Simulation summary

hydrogen-passivated Si(100)-2×1 surface with a single H on every dimer atom, surface Si atom (bonded to H and 2 Si, and to Cl of the adsorbate; level with the adsorbate-free surface's top heavy atom) beside reacted SnCl4 (split into Cl3Sn (on Si) and Cl (on Si)), areal coverage of 0.85 per square nanometer / r2SCAN ΔSCF on r2SCAN+rVV10 geometries (remark: its lab check passed, but had no case like this; other products may be lower) / binding energy Eb of the silicon 2p3/2 level with respect to the vacuum level of the surface without adsorbates (calibrated to one measured line): 104.96 eV / Si 2p3/2 CLS relative to the substrate component: 1.11 eV / Si 2p3/2 XPS shift due to initial-state effects, measured from the substrate's own peak: 0.65 eV / ΔBE_final(Si 2p3/2) vs. substrate peak: 0.46 eV